formula	space group	system	functional	result
B2 Fr2 S5	No. 63	-	r²SCAN+rVV10 shifted to the HSE06 gap	onset of direct absorption at 1 per μm 3.58 eV; calculated onset above band gap 0.03 eV; onset of direct absorption at 10 per μm 3.96 eV; direct absorption at 589 nm 0.00 per μm; efficiency of an ideal solar cell 0.5 μm thick by direct absorption 0.9 %
I8 Na6 Pb1	No. 225	-	r²SCAN+rVV10	electrons per atom (filled shells, Pb 6s) 2.0; band centre from the valence band top (filled shells, Pb 6s) -6.66 eV; electrons per atom (filled shells, Pb 6p) 1.6; electrons per atom (filled shells, I 5p) 5.6; band centre from the valence band top (filled shells, I 5p) -1.38 eV
Be2 Ta1	No. 227	-	r2SCAN	volume 11.5 Å³/atom
La10Bi8O27	P1	-	r2SCAN	formation energy -2.66 eV/atom
K2CaHgCl6	R3	-	r²SCAN+rVV10 shifted to the HSE06 gap	refractive index at 589 nm (across c) 1.76; refractive index at 589 nm (along c) 1.74
Br2 H6 N2 Ni1	No. 12	-	r²SCAN+U+rVV10	elastic constant (C11) 31.6 GPa; elastic constant (C12) 19.4 GPa; elastic constant (C13) 14.6 GPa; elastic constant (C22) 28.8 GPa; elastic constant (C23) 15.4 GPa; elastic constant (C33) 53.0 GPa
Au1 Cu1 La1 Sn2	No. 129	-	r2SCAN	resistivity times mean free path along worst axis 24.1 ×10⁻¹⁶ Ω m²
Sr3NiSn3	C2/m	-	r2SCAN	mean Bader basin volume (Sr) 21.6 Å³; mean Bader basin volume (Ni) 22.2 Å³; mean Bader basin volume (Sn) 40.8 Å³
Ge1 Pt2 Rh1	No. 69	-	r2SCAN	colour CIELAB (L*) 81; colour CIELAB (a*) 0.00; colour CIELAB (b*) 0.00; colour CIELAB (C*) 0.00
Sr3Pd2P4	C2/m	-	r2SCAN	nearest neighbours (P–P) 2.26 Å; nearest neighbours (Pd–P) 2.35 Å; nearest neighbours (Sr–P) 3.19 Å
Fe1 Ta2 V3	No. 166	-	r2SCAN	states at the Fermi level 0.79 per eV per atom
Au4 Ca2 La1 Sr1	No. 166	-	r2SCAN	unscreened plasma energy of free electrons 4.67 eV; least unscreened plasma energy over polarisations 4.47 eV; lowest plasmon 2.58 eV; width of clear window above plasmon 0.00 eV; plasmonic quality −ε1/ε2 at 633 nm 1.2; sunlight absorbed by an opaque piece 34 %
S1 Sb2 Te2	No. 62	-	r²SCAN+rVV10 shifted to the HSE06 gap	calculated onset above band gap 0.07 eV; onset of direct absorption at 10 per μm 0.58 eV; efficiency of an ideal solar cell 0.5 μm thick by direct absorption 8.6 %
Al1 Nb1 Zn1	No. 74	-	r2SCAN	wavelength (dip in reflectance) 470 nm; reflectance (dip in reflectance) 50 %
Cs2 Cu1 O8 Se2	No. 2	-	r²SCAN+U	electrons per atom (filled shells, O 2p) 4.9; band centre from the valence band top (filled shells, O 2p) -2.32 eV
LiLaS2	P21/c	-	r2SCAN	nearest neighbours (Li–S) 2.35 Å; nearest neighbours (La–S) 2.89 Å
SiSF2	Pnna	-	r²SCAN+rVV10 shifted to the HSE06 gap	onset of direct absorption at 1 per μm 5.90 eV; calculated onset above band gap 0.57 eV; onset of direct absorption at 10 per μm 6.22 eV; direct absorption at 589 nm 0.00 per μm; efficiency of an ideal solar cell 0.5 μm thick by direct absorption 0.0 %
KTiHF6	P1	-	r2SCAN	volume 14.4 Å³/atom
Cs1 K1 Np2 O7	No. 123	-	r2SCAN	nearest neighbours (Np–O) 1.85 Å; nearest neighbours (K–O) 2.91 Å; nearest neighbours (Cs–O) 3.32 Å
La1 Li1 N3 Pa1	No. 63	-	r2SCAN	electron mass (along a) 0.78 m_e; electron mass (along b) 0.86 m_e; electron mass (along c) 1.2 m_e
Ga2 Ge2 Y1	No. 164	-	r2SCAN	mean Bader charge (Y) 1.67 e; mean Bader charge (Ga) 0.20 e; mean Bader charge (Ge) -1.04 e
Ba2FeSe3	Pnma	-	r²SCAN+rVV10 shifted to the HSE06 gap	calculated onset above band gap 0.00 eV; onset of direct absorption at 10 per μm 2.53 eV; direct absorption at 589 nm 0.00 per μm; efficiency of an ideal solar cell 0.5 μm thick by direct absorption 11.2 %
Au1 Ge2 Ir1 La1	No. 129	-	r2SCAN	field gradient Vzz (La) 4.43 ×10²¹ V/m²; field gradient's asymmetry (La) 0.00; quadrupole coupling size (La) 22.0 MHz; highest NQR line (La) 4.72 MHz
CeCoFe2O6	Pnn2	-	r²SCAN+U	magnetic moment 0.30 μB/atom
MgAgAu4Al2	R-3m	-	r2SCAN	calculated band gap 0.00 eV
Ra2AcSbO6	R-3	-	r²SCAN + SOC	valence spin splitting 0.00 meV; valence spin splitting coefficient α 0.00 eV Å; conduction spin splitting 0.00 meV; conduction spin splitting coefficient α 0.00 eV Å
N2 Na1 O8	No. 2	-	r²SCAN+rVV10	electron effective mass 15.00 m_e
Co1 F6 Mg1 Ni1	No. 163	-	r²SCAN+U	elastic constant (C11) 185 GPa; elastic constant (C12) 88.2 GPa; elastic constant (C13) 85.3 GPa; elastic constant (C33) 129 GPa; elastic constant (C44) 65.1 GPa; elastic constant (C15) -0.7 GPa
KCu3Se2	C2/m	-	r²SCAN + SOC	r2SCAN gap with the coupling 0.38 eV
Al1 Cr1 Ni14	No. 123	-	r2SCAN	site moments (Cr) -2.57 μB; site moments (Al) -0.03 μB
NaGdCu6O8	Pm-3	155Gd Mössbauer spectrum	r2SCAN	isomer shift against a source in SmPd3 (Gd) 0.50 mm/s; quadrupole coupling (Gd) 0.41 mm/s; field gradient Vzz (Gd) 0.92 ×10²¹ V/m²; field gradient's asymmetry (Gd) 0.42
In3 Y5	No. 193	-	r2SCAN	absorption of a small sphere in water (400 to 700 nm) 25 μm²/μm³; absorption of a small sphere in water (700 to 1350 nm) 6.2 μm²/μm³